We ran GGA-PBEsol on the (100) surface of CoPt2Ni4 (C2/m) (8.4 Å film) and found that its work function is 5.15 eV.
We ran BEEF-vdW on a (110) film of Fe5WSi4 (about 8 Å thick (on the ordered crystal's own axes), with Co for the outermost Fe) and found that its density of states within about 0.2 eV of the Fermi level is 0.607 states/eV per atom.
We ran PBEsol+DMFT on TiW2Al5 (P4/mmm) and found that its largest lasting moment of a d shell in the paramagnet is 0.173 μB and its largest instantaneous moment of a d shell is 1.581 μB.
We ran vdW-DF-C09 on the (100) RhPt2Cu8 surface (C2/m, No. 12) (12.7 Å thick layer) (remark: doubtful: it includes the strain energy of another functional's geometry) and found that its surface energy is 2.67 J/m2.
We ran r²SCAN+D3(BJ) on A15 Nb3Si (Pm-3n) and found that its density of states within about 0.4 eV of the Fermi level is 1.014 states/eV per atom.
When K2TeI2Br2 (Fmmm, No. 69) is calculated with r2SCAN meta-GGA, the hole mass (harmonic mean over directions) is 1.893 m_e, the shear modulus (Hill average) is 5.28 GPa, the Young's modulus (Hill average) is 13.71 GPa, the energy of mixing from K2TeI4 and K2TeBr4 in the I4/mmm structure is -4.937 meV/atom, the Poisson's ratio (Hill average) is 0.299 and the longitudinal speed of sound in a polycrystal is 2.225 km/s.
We ran r2SCAN meta-GGA on ordered PbS0.25Se0.75 (P21/m, No. 11) and found that its volume is 28.8 Å³/atom.
We ran r2SCAN meta-GGA on Y4Os2Ni2SiGe7 (Cm) and found that its density of states within about 0.4 eV of the Fermi level is 0.458 states/eV per atom and its energy of mixing from Y2OsNiGe4 and Y2OsNiSi4 in the Amm2 structure is -10.79 meV/atom.
We ran HISS+SOC on the (11-20) SrSnTeO6 surface (P312, No. 149) (5.3 Å thick layer) (remark: doubtful: it includes the strain energy of another functional's geometry) and found that its surface energy is 1.16 J/m2.
We ran r2SCAN meta-GGA on the (100) ScHfTi2Sb2 surface (I4mm, No. 107) (3.9 Å thick layer) and found that its work function is 3.65 eV.
When the (010) Hf2NbWC4 surface (C2/m, No. 12) (7.9 Å thick layer) is calculated with GGA-PBEsol, the density of states within about 0.2 eV of the Fermi level is 0.399 states/eV per atom.
When Si replacing Sn (next to 1 Bi and 5 Sb) in Sn5BiSb4 (Fmmm, No. 69) (1 out of 15) is calculated with GGA-PBEsol, the substitution energy is 0.78 eV.
We ran HSE06 hybrid DFT on a neutral Si-site vacancy (site 3 of 8) in Sn3GeSi8 (P3m1, No. 156) (48 atoms/cell) (remark: doubtful: the moment doesn't fit the electron count, so bands are partly filled on this k-mesh) and found that its calculated gap between filled and empty levels is 0.000 eV, its net spin moment of the cell is 1.5 μB and its largest spin moment on one atom is 0.268 μB.
When Pt replacing Cu in B2 PdCu (Pm-3m, No. 221) (12.5% Pt doping) is calculated with r2SCAN meta-GGA, the density of states within about 0.4 eV of the Fermi level is 0.751 states/eV per atom.
When S replacing Se (site 1 of 2) in MgScSe2 (R3m, No. 160) (1 out of 14) is calculated with r2SCAN meta-GGA, the substitution energy is -0.40 eV.
We ran SevenNet-l3i5 (machine-learned potential) on Cs2Ga2As2O (C2/m) and found that its volume is 28.3 Å³/atom.
We ran HSE06 hybrid DFT on a neutral Nb antisite on the Mo site (site 2 of 5) in NbWMo14 (P4/mmm, No. 123) (32 atoms/cell) and found that its density of states within about 0.4 eV of the Fermi level is 0.409 states/eV per atom.
When Lu replacing Ti in β-dibarium titanate (1 out of 4) is calculated with r²SCAN+D3(BJ)-ATM, the calculated widest gap near the Fermi level is 3.261 eV and the calculated gap between filled and empty levels is 0.894 eV.
When a neutral Cu-site vacancy (next to 6 Co, 2 Cu and 4 Ni) in Co5Ni3Cu2 (Pm, No. 6) (40-site supercell, all Δμ = 0 relative to the elemental phases) is calculated with SevenNet-l3i5 (machine-learned potential), the formation energy is 1.05 eV.
When the (110) surface of Zr2TiAl (Fm-3m) (4.8 Å film) is calculated with r²SCAN+SOC, the surface energy is 1.66 J/m2.
When RbPtO6I (P312) is calculated with HSE06 hybrid DFT, the lattice constant a is 5.165 Å and the lattice constant c is 6.445 Å.
We ran GGA-PBEsol on ordered BaSn0.5Ge0.5 (P21/m, No. 11) and found that its density of states within about 0.4 eV of the Fermi level is 0.508 states/eV per atom.
When Sr replacing K in perovskite potassium trifluoronickelate (Pm-3m, No. 221) (1 out of 6) is calculated with GGA-PBEsol (remark: doubtful), the net spin moment of the cell is 0.001 μB and the largest spin moment on one atom is 1.442 μB.
When C replacing N (site 3 of 3) in Ga2NAs (Pm, No. 6) (1 out of 6) is calculated with HSE06 hybrid DFT (remark: doubtful: it includes the strain energy of another functional's geometry), the substitution energy is 1.25 eV.